Computed values

At the r2SCAN+rVV10 level, the band of the symmetric N-C stretch of CH3 bonded to N (mixed with the rock of CH3 bonded to N; one mode per cell) at the reacting site after the step O-H* + Mo(NtBu)2(NMe2)2 → O-Mo(NtBu)2(NMe2)* + HNMe2 on OH-terminated α-cristobalite SiO$_{2}$(101) with 4.9 single Si-OH groups per nm² (computational cell 1.6 nm² in area) (remark: not checked against measurements; the product may have lower forms) shows an absolute IR intensity A per cell (E-field perpendicular to the surface) of 23 km/mol.

At the r2SCAN+rVV10 level, the band of the bend of SiH bonded to three Si (6 modes per cell) at the reacting site before the step N-H* + HfCl4 → N-HfCl3* + HCl on Si(100)-(2×1), with one NH2 and one H on each dimer, and every NH2 on the same side of the row (1.2 nm² cell) (remark: not checked against measurements; this method's intensities are noisy on Si and Ge, and weak ones by twofold or more) shows an absolute IR intensity A per cell (E-field perpendicular to the surface) of 1.0 km/mol.